Simulation summary

(110) CsCl-type CoFe surface, 12.1 Å thin film by PBEsol → work function 4.92 eV
Zr2PtZn intermetallic (space group P4mm, tetragonal), (110) surface, 9.5 Å thin film by PBEsol → work function 4.08 eV
Ag2CuIn intermetallic (space group I-4m2, tetragonal), (100) surface, 8.1 Å thin film by PBEsol → work function 4.39 eV
PtNiAl2 (space group P4/mmm), (110) surface, 10.5 Å film by PBEsol → work function 4.85 eV